Calculated properties

- Co in place of one Ru atom 3.0 Å below the Ru(10-10) surface: rev-vdW-DF2 (remark: a lower magnetic state may have been missed) z(Co) − z(top atoms of clean surface) -3.02 Å, deviation of the cobalt atom from the regular lattice position 0.01 Å, distance between Co and the closest Ru atom 2.62 Å, Co Bader charge 0.10 e, maximum displacement of the host atoms 0.04 Å